Calculated properties

We ran HSE on vacant N site near the boundary between Al₂O₃ and Al₀.₂₅Ga₀.₇₅N(0001) (in Al₀.₂₅Ga₀.₇₅N, 6.1 Å from interface 2 (Al₀.₂₅Ga₀.₇₅N (000-1), N face, against Al₂O₃), 1 Al + 3 Ga neighbours) (remark: one site in one model; a metastable level; this method missed its lab check) and found that its trap energy E_T − E_V for the +2/+1 transition, with respect to the a-Al₂O₃ valence band is 1.59 eV and its (+2/+1) charge transition level below the CBM of amorphous Al₂O₃ is 3.85 eV.